DFT results

Q: What does rev-vdW-DF2 give for Ru3PtPd2Si3 (space group Pm)?
A: The electronic density of states near the Fermi level (within about 0.4 eV) is 0.697 states/eV per atom.

Task: estimate the r²SCAN result for a neutral Zn-on-Sb antisite defect in Zn2BiSbO6 (space group R-3) (40-atom simulation cell, with respect to the elemental phases).
Answer: formation energy 4.02 eV

Q: What does GGA-PBEsol give for As incorporated on the O sublattice in LiNbO3-type NiTiO3 (sublattice concentration 1/24) (remark: not the ground state)?
A: The energy of substitution is 5.91 eV.

Q: What does MS1 give for a 2D form of HfZr2NbS8 (space group C2/m) (2-layer)?
A: The theoretical electronic band gap is 0.00 eV.

Q: What does r²SCAN give for TiMnRh2 (space group P4/mmm)?
A: The net spin moment is 1.25 μ_B/atom.

Q: What does GGA-PBEsol give for a neutral Al vacancy (site 1 of 4) in Al (space group P31m) (54-atom cell, from the pure elements)?
A: The formation energy is 0.60 eV.

Task: estimate the vdW-DF2 result for the SrRuZnP (101) surface (space group P4/nmm) (11.1 Å thick film).
Answer: work function 3.93 eV

Task: estimate the WC result for O incorporated on the P sublattice in BaCu2P4 (space group Fddd) (sublattice concentration 1/24) (remark: doubtful: it includes the strain energy of another functional's geometry).
Answer: energy of substitution -1.18 eV

Task: estimate the DFT-LDA result for a neutral missing Ni atom in ZrNi4Ga (space group F-43m) (24-atom simulation cell, with respect to the elemental phases) (remark: doubtful: it includes the strain energy of another functional's geometry).
Answer: formation energy 1.82 eV

Task: estimate the r2SCAN+rVV10 result for BaSrSO (space group I-4m2).
Answer: conduction-band effective mass 0.47 mₑ

Q: What does GGA-PBEsol give for RuFeIr4 (space group Pmmm)?
A: The cell parameter a is 2.680 Å, the b-axis length is 3.764 Å, the c is 8.000 Å, the calculated density is 19.05 g/cm^3, the mean nearest-neighbour distance is 2.630 Å and the shortest nearest-neighbor distance is 2.580 Å.

Q: What does r²SCAN give for CdZnSSe (space group Pm)?
A: The cell parameter a is 7.028 Å, the b-axis length is 4.059 Å and the c is 13.45 Å.

Task: estimate the GGA-PBEsol result for MgZnIn2Si2N6 (space group P1).
Answer: static dielectric constant κ 10.8

Task: estimate the GGA-PBEsol result for the Co4PtNi (110) surface (space group Pmm2) (6.2 Å thick film).
Answer: electronic density of states near the Fermi level (within about 0.2 eV) 1.180 states/eV per atom, spin polarization near the Fermi level -72.03 % and largest atomic spin magnetic moment 1.837 μ_B

Q: What does HSE give for the Ta4InSe4S4 (001) surface (space group F-43m) (5.2 Å thick film)?
A: The electronic density of states near the Fermi level (within about 0.2 eV) is 0.748 states/eV per atom.

Q: What does SCAN give for the MgSeO3 (100) surface (space group Pnma) (11.8 Å thick film)?
A: The theoretical electronic band gap is 3.72 eV.

Q: What does DFT-LDA give for a neutral missing O atom (site 2 of 2) in Cs4O5At (space group I4) (30 atoms/cell) (remark: doubtful: the average over energy may be far from the value at the Fermi level itself, and can even change the other way)?
A: The electronic density of states near the Fermi level (within about 0.4 eV) is 0.230 states/eV per atom.

Q: What does r2SCAN+rVV10 give for Se incorporated on the Ru sublattice in Ba2LaRuO6 (space group R-3) (sublattice concentration 1/4) (remark: not the ground state)?
A: The net spin magnetization integrated over the cell is 8 μ_B and the largest atomic spin magnetic moment is 1.643 μ_B.

Q: What does v2-sregTM give for the Ir2Rh (001) surface (space group Immm) (4.0 Å thick film)?
A: The electronic density of states near the Fermi level (within about 0.2 eV) is 1.894 states/eV per atom.

Task: estimate the rev-vdW-DF2 result for a 2D form of RuSe2 (space group C2/m) (2-layer).
Answer: theoretical smallest valence-to-conduction band gap at the same k-point 0.415 eV

Task: estimate the r2SCAN+SOC result for Ge incorporated on the Si sublattice in LaRhSi (space group P2_13) (sublattice concentration 1/8) (remark: doubtful: it includes the strain energy of another functional's geometry).
Answer: energy of substitution 0.25 eV

Task: estimate the vdW-DF2 result for Rh2Pt4In5Sn3 (space group Pm) (remark: doubtful: it includes the strain energy of another functional's geometry).
Answer: mixing enthalpy with respect to R-3m RhPt2Sn4 and R-3m RhPt2In4 -2.482 meV atom⁻¹

Q: What does GFN1-xTB (tight binding) give for Sn3Ge6Si14P (space group P1) (near pair)?
A: The defect–defect interaction energy (negative if attractive) is 1.831 eV.

Task: estimate the HSE result for the AgAl6 (11-20) surface (space group R-3m) (7.2 Å thick film).
Answer: electronic density of states near the Fermi level (within about 0.2 eV) 0.320 states/eV per atom

Task: estimate the r²SCAN result for the FeCo2Ni2 (10-11) surface (space group R-3m) (4.2 Å thick film).
Answer: work function 4.68 eV

Task: estimate the HSE06+D3 result for a sheet of HgGaTeI (space group P3m1) (1 layer).
Answer: cleaving energy 0.17 J m⁻²

Q: What does PET-MAD-S 1.6 (machine-learned potential) give for Rh2CuAl8 (space group C2/m)?
A: The modulus of rigidity (Hill average) is 42.99 GPa, the Young's modulus (Voigt–Reuss–Hill average) is 114.7 GPa, the VRH Poisson's ratio is 0.334, the polycrystalline P-wave velocity is 5.941 km/s, the polycrystalline shear wave velocity is 2.964 km/s and the Debye temperature ΘD from the average sound velocity is 401.7 K.

Q: What does r²SCAN give for the (110) surface of ScVFe2 (space group P4/mmm) (4.1 Å film) (remark: doubtful)?
A: The work function is 3.63 eV.

Task: estimate the r²SCAN result for Sc4AsBi3 (space group Cmmm).
Answer: average volume per atom 25.5 Å³/atom

Task: estimate the PET-OMAD-S (machine-learned potential) result for Ga incorporated on the Si sublattice in Fe3C-type Pt3Si (sublattice concentration 1/8).
Answer: energy of substitution 0.40 eV

Task: estimate the r2SCAN+rVV10 result for Sn incorporated on the Sb sublattice in double perovskite Ba2ScSbO6 (sublattice concentration 1/4) (remark: doubtful: it includes the strain energy of another functional's geometry).
Answer: energy of substitution 1.65 eV

Q: What does optPBE-vdW give for the (010) surface of Al2BAs3 (space group Imm2) (11.4 Å film)?
A: The surface energy is 1.05 J m⁻².